Computed values

| Formula | Symmetry | Case | Functional | Result |
|---|---|---|---|---|
| SrMn2C2 | I4/mmm | (100) face, film 7.1 angstroms in thickness | PBEsol | magnetic moment 0.37 μB per atom |
| ordered PbS0.5Se0.5 | Cmmm | - | HSE06 | formation energy -0.58 eV per atom |
| TiCoAl2 | R-3m | (11-20) face, film 8.3 angstroms in thickness | PET-OMat-S (machine-learned potential) | surface energy 1.51 J/m² |
| Zr2VGe6 | C222 | - | PBEsol | volume 16.5 Å³ per atom |